Computed values

Crystal; Symmetry; Case; Method; Remark; Result
LaZnSi; No. 194; neutral La vacancy, 24 atoms per supercell, pure elements as reference; DFT (PBEsol); -; E_f 4.18 eV
Hf6FeSn2; No. 189; -; DFT (PBEsol); -; cell volume per atom 20.1 A^3/atom
bismuth(III) selenide; No. 11; (100) face, 7.2 Å thick; DFT (r2SCAN); -; EA 4.42 eV
VRu3; P63/mmc; (10-10) surface, 4.7 Å film; r2SCAN+SOC; -; work function φ 4.78 eV
monoclinic lanthanum tantalate; -; C-on-O substitution (site 4 of 4), 1 of 16 replaced; HLE16; -; "calculated largest energy gap near the Fermi level 0.787 eV; calculated highest occupied to lowest unoccupied eigenvalue gap 0.787 eV"
Chevrel-phase Mo3S4; -; Sb-on-Mo substitution, 1 of 12 replaced; r2SCAN+rVV10; -; substitution energy 3.69 eV
LaHS2; No. 11; (100) face, 15.6 Å thick; GAM; -; specific surface energy 0.42 J/m2
Ca3PdIn3Ge2; P-62m; (10-10) surface, 6.3 Å film; hybrid DFT (HSE06); doubtful: it includes the strain energy of another functional's geometry; specific surface energy 1.01 J/m2
Ga6PAs5; No. 5; neutral As vacancy (site 3 of 3), 36-site supercell; hybrid DFT (HSE06); -; "calculated largest energy gap near the Fermi level 0.695 eV; calculated highest occupied to lowest unoccupied eigenvalue gap 0.000 eV"
SrVSi2O7; No. 11; Nb-on-vanadium substitution, 1 of 4 replaced; DFT (r2SCAN); -; max. atomic spin moment ms 0.786 Bohr magnetons
La2Au3Zn6; No. 157; -; hybrid DFT (HSE06); -; density of states N(E) averaged over approximately EF ± 0.4 eV 0.498 states/eV per atom
CaSn2Te3; -; (001)-oriented film, ≈13-Å-thick layer, film plane {110} in the underlying cubic frame; optB88-vdW; -; ionization potential 4.90 eV
Cs3Rb2AuBiSb; No. 160; -; DFT (r2SCAN); -; cell volume per atom 44.5 A^3/atom
Ag3TaSSe3; No. 160; -; PET-OMat-S+D3(BJ) (machine-learned potential); -; "single-crystal elastic constant C44 14.73 GPa; ν (Hill average) 0.333; polycrystalline longitudinal sound velocity 2.553 km s⁻¹; speed of sound (shear waves, polycrystal) 1.278 km s⁻¹; Debye temperature from elastic wave velocities 140.8 K"
Co4CN; Fdd2; -; LAK; doubtful: it includes the strain energy of another functional's geometry; formation energy from the elements 0.46 eV atom⁻¹
TiRhCo4; F-43m; Mg substituting for Ti, 1 in 4; DFT (PBEsol); doubtful; substitution energy 1.55 eV